Computed values

RPBE//rev-vdW-DF2 predicts that (CH₃)₃CN adsorbed on the silicon-terminated (112) face of tetragonal MoSi₂ already covered with 7.3 nitrogen atoms per square nanometer (cell cross-section 1.24 nm^2) (remark: the same calculation in rev-vdW-DF2 missed its lab check on clean surfaces; the surface itself rearranges; an adsorbed state may be short-lived; the layer has a lower arrangement that the search missed; may include a further rebuilding of the surface) has a formation energy referenced to gas-phase CH₄, NH₃ and H₂ of 3.91 eV and a ΔΔE_ads vs. clean surface (positive = weaker binding) of 0.33 eV.
r²SCAN+rVV10 predicts that the reaction Ga* + F* + Hacac(g) → Ga(acac)* + HF(g) at a top Ga atom (originally bonded to 5 F) on a-GaF₃ (1.39 nm^2 surface supercell) (remark: not checked against measurements; one site of one small amorphous model) has a reaction energy for uptake of the ligand of -0.98 eV.
r²SCAN+rVV10 predicts that Mo substitution at W paired with a neighbouring H adatom, free-standing 2D 2H-WS₂ (remark: not checked against measurements) has a formation energy when neutral (from bcc Mo, H2 gas and bcc W) of 1.41 eV.
vdW-DF2 predicts that SiMe3(NEt2) adsorbed on Ru(0001), with a full layer of H in fcc hollows (coverage 0.99 per nm², reacted: SiC7H20N (with H from the surface, unbound)) (remark: not checked against measurements; other products may be lower) has a reactive adsorption energy from the gas (negative if exothermic) of -0.56 eV.